Simulation summary

crystal, space group, method, C_abs/V of a small sphere in water (400–700 nm) [μm²/μm³], C_abs/V of a small sphere in water (700–1350 nm) [μm²/μm³]
hexagonal InAuGd, "P6̄2m, hexagonal", r2SCAN, 16, 4.4
Sc3IrGa5, P-62m, r2SCAN, 11, 5.6
monoclinic Ir₃Rh₃Mg₂B₄, "Pm, monoclinic", r2SCAN, 15, 7.2
La2AuIn7, P4mm, r2SCAN, 12, 4.0
orthorhombic Ag₂Pd₃Mg, "Cmmm, orthorhombic", r2SCAN, 22, 5.6
tetragonal SnPdBaSi₂, "I4mm, tetragonal", r2SCAN, 15, 6.7
tetragonal Ga₃CuCo₂, "P4/mmm, tetragonal", r2SCAN, 16, 6.3
tetragonal Zn₆CuNi, "I4/mmm, tetragonal", r2SCAN, 14, 4.4
Ti4Ta2C5, C2/m, r2SCAN, 14, 5.7
cubic ZnRhCrTi, "F4̄3m, cubic", r2SCAN, 10, 2.5
Y3Pd7Ge2, I4/mmm, r2SCAN, 16, 5.4
orthorhombic Fe₃NbB₂, "Cmmm, orthorhombic", r2SCAN, 14, 4.5
tetragonal ordered Ni₃Sn₀.₅Si₀.₅, "P4/mmm, tetragonal", r2SCAN, 20, 2.7
La2NiRh3Sn4, P-4m2, r2SCAN, 24, 7.8
Sr6RhPt2, P-31m, r2SCAN, 32, 9.4
tetragonal HfCrN₂, "I4₁/amd, tetragonal", r2SCAN, 29, 9.0